Computed values

Mo native oxide, modeled as a-MoO₃ with 4.1 OH/nm², reaction C6H11O* + H2 → C6H12O + H* at a full inhibitor layer of 3-hexyne (bound by hexyne + H* → C6H11*; 2.7 per nm²), surface cell area 1.46 nm², p = 10 Pa / transition-state theory on r2SCAN+rVV10 (remark: this method missed its lab check on layers' densities and losses; one patch of a glass that a learned potential made; with estimated vibrations) / lg(A/s⁻¹) for the forward reaction of the adsorbed reactant, T = 250 °C: 12.3 / log k (base 10, k in s⁻¹) for the surface reaction from the adsorbed state at 250 °C: -9.0
pristine TiN(100), reaction [C3H5O]* + Ru(tmm)(CO)3 → [C3H5O]Ru(tmm)(CO)2* + CO (Ru(tmm)(CO)3 = tricarbonyl(trimethylenemethane)ruthenium) at a full inhibitor layer of acetone (bound by acetone → C3H5O* + ½ H2; 3.4 per nm²), surface cell area 1.78 nm², p = 10 Pa / transition-state theory on r2SCAN+rVV10 (remark: not checked against measurements; a higher saddle may lie on the way; from a constrained structure, not a true saddle; its electronic state is in doubt; the constraint may raise the top; the true top may be higher; with estimated vibrations) / lg(A/s⁻¹) for the forward reaction of the adsorbed reactant, T = 250 °C: 13.1 / log k (base 10, k in s⁻¹) for the surface reaction from the adsorbed state at 250 °C: -14.3
bare Ru(0001), reaction [C4H9Si]H* + Hf(NMe2)4 → [C4H9Si]Hf(NMe2)3* + HNMe2 (Hf(NMe2)4 = tetrakis(dimethylamido)hafnium) at a full inhibitor layer of butylsilane (bound by SiH3(nBu) → SiC4H10* + H2; 6.3 per nm²), less one molecule per cell,, 1.57 nm² cell, gas at 10 Pa / transition-state theory on r2SCAN+rVV10 (remark: not checked against measurements; from a constrained structure, not a true saddle; the reference layer relaxed to a lower form; with estimated vibrations) / lg(A/s⁻¹) for the forward reaction of the adsorbed reactant, T = 250 °C: 8.6 / log k (base 10, k in s⁻¹) for the surface reaction from the adsorbed state at 250 °C: -66.2
amorphous HfO₂ surface with an OH density of 6.7 nm⁻², reaction O-H* + Hf(NMe2)4 → O-Hf(NMe2)3* + HNMe2 (Hf(NMe2)4 = tetrakis(dimethylamido)hafnium) at a full inhibitor layer of dichlorodimethylsilane (bound by SiMe2Cl2 + H* → SiC2H6Cl* + HCl; 3.3 per nm²), surface cell area 1.19 nm², p = 10 Pa / transition-state theory on r2SCAN+rVV10 (remark: not checked against measurements; one patch of a glass that a learned potential made; with estimated vibrations) / lg(A/s⁻¹) for the forward reaction of the adsorbed reactant, T = 250 °C: 9.9 / log k (base 10, k in s⁻¹) for the surface reaction from the adsorbed state at 250 °C: -14.4
α-cristobalite SiO2(101) with 4.9 OCH3 per nm², reaction MoCl5 → MoCl4* + Cl* (opening one of the surface's Si-O bonds), 1.63 nm² cell, gas at 10 Pa / transition-state theory on r2SCAN+rVV10 (remark: this method missed its lab check on sticking probabilities; a lower path may exist; with estimated vibrations) / lg(A/s⁻¹) for the forward reaction of the adsorbed reactant, T = 250 °C: 11.5 / log k (base 10, k in s⁻¹) for the surface reaction from the adsorbed state at 250 °C: -16.9
bare Cu(111), reaction [C6H8]H* + RuO4 → [C6H8]ORuO2(OH)* at a full inhibitor layer of 1-hexyne (bound by BuCCH → C6H9* + ½ H2; 6.1 per nm²), 1.48 nm² cell, gas at 10 Pa / transition-state theory on r2SCAN+rVV10 (remark: not checked against measurements; an unconfirmed saddle; each molecule is taken to wait as the bound ion; the adsorbed precursor is ionized, so this holds only at about one per cell; with estimated vibrations) / lg(A/s⁻¹) for the forward reaction of the adsorbed reactant, T = 250 °C: 11.6 / log k (base 10, k in s⁻¹) for the surface reaction from the adsorbed state at 250 °C: -0.1
Pt(111) (clean surface), reaction Hf(NMe2)4 → Hf(NMe2)3* + NMe2* (Hf(NMe2)4 = tetrakis(dimethylamido)hafnium) at a full inhibitor layer of butanal (bound by butanal → C4H7O* + ½ H2; 5.4 per nm²), less one molecule per cell,, surface cell area 1.67 nm², p = 10 Pa / transition-state theory on r2SCAN+rVV10 (remark: not checked against measurements; from a constrained structure, not a true saddle; the reference layer relaxed to a lower form; with estimated vibrations) / lg(A/s⁻¹) for the forward reaction of the adsorbed reactant, T = 250 °C: 7.9 / log k (base 10, k in s⁻¹) for the surface reaction from the adsorbed state at 250 °C: -13.4
Mo(110) (clean surface), reaction Mo(CO)6 → Mo(CO)5* + CO* at a full inhibitor layer of acetic acid (bound by AcOH → C2H3O* + O* + ½ H2; 3.9 per nm²), surface cell area 1.54 nm², p = 10 Pa / transition-state theory on r2SCAN+rVV10 (remark: not checked against measurements; from a constrained structure, not a true saddle; other bonds change too; with estimated vibrations) / lg(A/s⁻¹) for the forward reaction of the adsorbed reactant, T = 250 °C: 9.0 / log k (base 10, k in s⁻¹) for the surface reaction from the adsorbed state at 250 °C: 0.0
W(110) (clean surface), reaction Hf(NMe2)4 → Hf(NMe2)3* + NMe2* (Hf(NMe2)4 = tetrakis(dimethylamido)hafnium) at a full inhibitor layer of butanethiol (bound by BuSH → C4H9S* + ½ H2; 6.1 per nm²), less one molecule per cell,, surface cell area 1.48 nm², p = 10 Pa / transition-state theory on r2SCAN+rVV10 (remark: not checked against measurements; from a constrained structure, not a true saddle; the reference layer relaxed to a lower form; with estimated vibrations) / lg(A/s⁻¹) for the forward reaction of the adsorbed reactant, T = 250 °C: 8.2 / log k (base 10, k in s⁻¹) for the surface reaction from the adsorbed state at 250 °C: -44.5
Si(100)-(2×1):NH₂,H (one pair per dimer, NH₂ confined to one side of the dimer row), reaction Si-H* + Ru(tmm)(CO)3 → Si-Ru(CO)3(tmm·H)* (Ru(tmm)(CO)3 = tricarbonyl(trimethylenemethane)ruthenium), surface cell area 1.18 nm², p = 10 Pa / transition-state theory on r2SCAN+rVV10 (remark: this method missed its lab check on sticking probabilities; from a constrained structure, not a true saddle; with estimated vibrations) / lg(A/s⁻¹) for the forward reaction of the adsorbed reactant, T = 250 °C: 11.8 / log k (base 10, k in s⁻¹) for the surface reaction from the adsorbed state at 250 °C: -4.3
Co(0001) (clean surface), reaction Hf(OiPr)4 → Hf(OiPr)3* + OiPr* (Hf(OiPr)4 = tetraisopropoxohafnium), surface cell area 1.47 nm², p = 10 Pa / transition-state theory on r2SCAN+rVV10 (remark: this method missed its lab check on sticking probabilities) / lg(A/s⁻¹) for the forward reaction of the adsorbed reactant, T = 250 °C: 13.3 / log k (base 10, k in s⁻¹) for the surface reaction from the adsorbed state at 250 °C: 9.4
wurtzite ZnO(0001) surface hydroxylated with 5.6 OH/nm² at bridging sites, reaction Hf(NMe2)4 → Hf(NMe2)3* + NMe2* (Hf(NMe2)4 = tetrakis(dimethylamido)hafnium) at a full inhibitor layer of butanethiol (bound by BuSH + OH* → C4H9S* + H2O; 5.5 per nm²), less one molecule per cell,, surface cell area 1.44 nm², p = 10 Pa / transition-state theory on r2SCAN+rVV10 (remark: not checked against measurements; a higher saddle may lie on the way; from a constrained structure, not a true saddle; the polar slab has an unscreened field; the top lies beyond the product, and no barrier on the way was located; with estimated vibrations) / lg(A/s⁻¹) for the forward reaction of the adsorbed reactant, T = 250 °C: 7.7